NbMo2CN2 [P3m1, #156], neutral H interstitial (H_{i}), 24 atoms per supercell, pure elements as reference by DFT-LDA (remark: doubtful: it includes the strain energy of another functional's geometry) => formation energy E_f 0.31 eV